compound & space group & case & observed & method & remark & result \\
\hline
Ag$_{3}$ZnIn$_{8}$(111) surface & Pm-3m, no. 221 & slab thickness = 7.5 Å & - & r²SCAN+D4 & doubtful & density of states within about 0.2 eV of the Fermi level 0.350 states/eV per atom \\
WIr$_{2}$In(110) surface & P4/mmm, no. 123 & slab thickness = 4.0 Å & - & DFT-HSE06 & - & density of states within about 0.2 eV of the Fermi level 0.650 states/eV per atom \\
V$_{2}$Ir$_{3}$Al(110) surface & P4/mmm, no. 123 & slab thickness = 3.9 Å & - & HSEsol+SOC & - & density of states within about 0.2 eV of the Fermi level 0.638 states/eV per atom \\
MgNb$_{2}$Ir$_{2}$(100) surface & P4/mbm, no. 127 & slab thickness = 7.6 Å & - & DFT-PBEsol & - & density of states within about 0.2 eV of the Fermi level 1.134 states/eV per atom \\
Hf2TaTe6 & C2/m & sheet, 1 layer & - & DFT (LDA) & - & density of states within about 0.2 eV of the Fermi level 0.455 states/eV per atom \\
Sc3CAs & Cmcm & - & - & DFT-HSE06 & - & density of states within about 0.2 eV of the Fermi level 0.476 states/eV per atom \\
La$_{2}$AgSi$_{2}$ & C2/m, no. 12 & - & - & DFT-PBEsol & - & density of states within about 0.2 eV of the Fermi level 0.630 states/eV per atom \\
V$_{2}$PdAgS$_{4}$ & P-3m1, no. 164 & - & - & DFT-HSE06 & - & density of states within about 0.2 eV of the Fermi level 0.213 states/eV per atom \\
CsCl-type uranium antimonide & - & - & USb (Fm-3m): ordered moment = 2.82 μB (for U, antiferromagnetic) & DFT-r2SCAN & - & density of states within about 0.2 eV of the Fermi level 0.498 states/eV per atom; mean Fermi velocity 2.231 10⁵ m/s; spin polarisation near the Fermi level 69.32 %; largest spin moment on one atom 2.799 μB \\
NbCoB$_{2}$(010) surface & Pnma, no. 62 & slab thickness = 4.7 Å & - & HISS & - & density of states within about 0.2 eV of the Fermi level 0.358 states/eV per atom \\
Ta$_{5}$WMo$_{6}$(001) surface & Immm, no. 71 & slab thickness = 6.8 Å & - & HISS & - & density of states within about 0.2 eV of the Fermi level 0.871 states/eV per atom \\
TaAu$_{5}$ & Amm2, no. 38 & - & - & HSEsol & - & density of states within about 0.2 eV of the Fermi level 0.360 states/eV per atom \\
Ni$_{2}$CuAl$_{3}$(110) surface & P4/mmm, no. 123 & slab thickness = 8.2 Å & - & DFT-HSE06 & doubtful & density of states within about 0.2 eV of the Fermi level 0.289 states/eV per atom \\
UTcC$_{2}$(001) surface & Pnma, no. 62 & slab thickness = 16.4 Å & - & DFT-r2SCAN & - & density of states within about 0.2 eV of the Fermi level 1.288 states/eV per atom \\
SrLa$_{4}$Se$_{5}$(110) surface & I4/mmm, no. 139 & slab thickness = 9.1 Å & - & DFT-PBEsol & - & density of states within about 0.2 eV of the Fermi level 0.482 states/eV per atom \\
Co3Si & Cmcm & (010) surface, 11.0 Å film & - & DFT-r2SCAN & - & density of states within about 0.2 eV of the Fermi level 0.599 states/eV per atom; spin polarisation near the Fermi level -41.51 %; largest spin moment on one atom 1.945 μB \\